According to BEEF-vdW on rescaled rev-vdW-DF2 geometries, subsurface interstitial O under the Pt(111) surface (the most weakly bound atom of an adsorbed layer of 4.2 O atoms/nm² (2 per cell), with the others left on the surface, most stable site 2.15 to 4.3 Å deep) (remark: the same calculation in rev-vdW-DF2 missed its lab check on pure metals) has an energy relative to adsorbed O of 2.19 eV.
According to BEEF-vdW on rescaled rev-vdW-DF2 geometries, an interstitial O atom beneath the Pd(111) surface (weakest-bound O at 5.0 atoms/nm² (3/cell), most stable subsurface site at depth ≤ 2.15 Å, others still adsorbed) (remark: the same calculation in rev-vdW-DF2 missed its lab check on pure metals) has an energy relative to adsorbed O of 0.82 eV.